1. CuEuPrS3 [Pnma, no. 62]: r²SCAN (remark: 4f levels left out) calculated E_g^dir 0.11 eV
2. Li2AsHS4 [Pmn21, no. 31]: r²SCAN electron DOS effective mass 1.5 m_e, electron effective density of states (Nc) at 300 K 4.5e+19 cm⁻³, spacing of the two lowest CBs 0.04 eV, m_h* 1.5 m_e, hole DOS effective mass 1.5 m_e, 300 K effective density of valence-band states N_V 4.8e+19 cm⁻³
3. Cs3Ca2PaTe6 [C2/m]: r2SCAN shifted to the HSE06 gap + SOC calculated E_onset − E_g 0.12 eV, absorption threshold for vertical transitions at α = 10 μm⁻¹ 2.54 eV, coefficient of direct absorption for 589 nm light 0.00 per μm, η_max of an ideal 0.5 μm thick solar cell (direct transitions only) 17.2 %
4. RbSeF6 [R-3m, no. 166]: r²SCAN zz component of the Rb electric-field-gradient tensor in its principal axis system 1.03 ×10²¹ V/m², Rb quadrupolar asymmetry parameter η_Q 0.00, Rb quadrupolar coupling magnitude 3.33 MHz, highest-frequency Rb NQR line 1.66 MHz, zz component of the Se electric-field-gradient tensor in its principal axis system -0.182 ×10²¹ V/m², Se quadrupolar asymmetry parameter η_Q 0.00
5. Ir4RhSc5 [P4/mmm, no. 123]: r²SCAN Sc–Ir nearest-neighbor distance 2.78 Å, Sc–Rh nearest-neighbor distance 2.78 Å
6. Al3Co4Ti2 [P-3m1, no. 164]: r²SCAN average volume per atom 12.8 Å³/atom
7. VCa5N5 [Pbcm, no. 57]: r²SCAN Pugh's ratio B/G 1.82, compressional wave velocity 7.42 km s⁻¹, sound velocity v_T (shear mode) 4.18 km s⁻¹, average acoustic velocity 4.65 km s⁻¹, T_D 558 K, theoretical minimum κ_L 1.4 W/m-K
8. AuIr5Sc6 [Cmmm, no. 65], Ir-193 Mossbauer data: r²SCAN average isomer shift relative to Ir metal 1.29 mm/s